Calculated properties

formula  symmetry  case  functional  remark  isotropic ²⁹Si hyperfine coupling a [MHz]  axial ²⁹Si hyperfine coupling b (A∥ = a + 2b) [MHz]
diamond cubic Si  Fd-3m  Au on Si's site, charge +1, spin 1, about Cs symmetry, nucleus: Si with 3 Si at 2.34 to 2.35 Å and 1 Au at 2.44 Å, 2.44 Å from the atom with the most spin  r2SCAN on HSE06 geometries  the ground state is unsure; the isotropic part lacks core polarization  -46.2  -15.8
alpha-quartz SiO2  P3221  C on Si's site next to Mg on Si's site, charge -1, spin 1/2, about C1 symmetry, nucleus: Si with 4 O at 1.56 to 1.65 Å, 4.66 Å from the atom with the most spin  r2SCAN on HSE06 geometries  the isotropic part lacks core polarization  -1.76  -0.36
beta-Si3N4  -  interstitial Pt atom, charge -1, spin 1/2, about C3h symmetry, nucleus: Si with 4 N at 1.76 to 1.78 Å, 2.58 Å from the atom with the most spin, mean of 3 alike  HSE06  this charge is never the stable one; the isotropic part lacks core polarization  6.38  -2.78
beta-SiC  -  defect pair of a Si monovacancy and a substitutional O impurity at the C site, 3C polytype, charge 0, spin 1, about C3v symmetry, nucleus: Si with 4 C at 1.83 to 1.91 Å, 1.83 Å from the atom with the most spin, mean of 3 alike  HSE06  the isotropic part lacks core polarization  12.8  0.12